First-principles data

clean (110)-oriented InAs surface, reaction Sn (adatom) + In (top layer) → Sn (top layer) + In (adatom) (incorporation of an adatom), 1.57 nm² cell / r2SCAN+rVV10 (remark: not checked against measurements) / incorporation energy (negative if favorable): -0.43 eV
clean (110)-oriented GaAs surface, reaction Sb (adatom) + As (top layer) → Sb (top layer) + As (adatom) (incorporation of an adatom), 1.35 nm² cell / rev-vdW-DF2//r2SCAN+rVV10 (remark: not checked against measurements) / incorporation energy (negative if favorable): 0.46 eV